First-principles data

When the (010) surface of indium gallium aluminum phosphide InGa3AlP5 [Cm, no. 8] (slab thickness = 7.8 Å) is calculated with PBEsol+D3(BJ) (remark: doubtful: it includes the strain energy of another functional's geometry), the surface energy is 1.1 J/m2.
When intermetallic Nb5W4Al [P4/mmm, no. 123] is calculated with optB86b-vdW, the density of states within about 0.4 eV of the Fermi level is 0.646 states/eV per atom.